Simulation summary

r2SCAN+rVV10 gives the band of the umbrella of CH3 bonded to Si (3 modes per cell) at the reacting site before the step O-SiMe3* + SiCl4 → O-SiCl3* + SiMe3Cl (earlier: SiMe3(NMe2) binds at O-H and loses NMe2 as HNMe2) on α-cristobalite SiO2(101) with 4.9 single silanols per nm² (1.6 nm² cell) (remark: not checked against measurements) an infrared intensity (per cell, field normal to the surface) of 19 km/mol.